monoclinic VGa2NaO6 (C2/c)
functional: r2SCAN shifted to the HSE06 gap
onset of direct absorption at 1 per μm: 4.57 eV
computed onset above band gap: 0.20 eV
onset of direct absorption at 10 per μm: 4.89 eV
direct absorption at 589 nm: 0.00 per μm
efficiency of an ideal solar cell 0.5 μm thick by direct absorption: 0.0 %